Q: What does PBE+U give for Sr3Cr2InO8 (Pmm2)?
A: The E_form is -2.58 eV/atom.

Task: estimate the DFT-PBE result for BaAg2ZrTe4 (Cmm2).
Answer: E_form -0.75 eV/atom

Task: estimate the optB88-vdW result for ordered Si0.5Ge0.5 (Cm) (remark: doubtful: it includes the strain energy of another functional's geometry).
Answer: E_form 0.04 eV/atom

Task: estimate the DFT-r2SCAN result for AuGa4 (Ccce).
Answer: E_form -0.06 eV/atom

Task: estimate the SevenNet-l3i5+D3(BJ) (machine-learned potential) result for PbSnBr6 (P312).
Answer: E_form -0.97 eV/atom

Q: What does SevenNet-l3i5 (machine-learned potential) give for ordered Mg0.6Zn0.4S (I4/mmm)?
A: The E_form is -1.05 eV/atom.

Task: estimate the DFT (LDA) result for ordered Mg0.5Hg0.5Se0.5Te0.5 (Pmm2).
Answer: E_form -0.58 eV/atom

Task: estimate the DFT-PBE result for LuMn6GaGe5 (P6mm).
Answer: E_form -0.28 eV/atom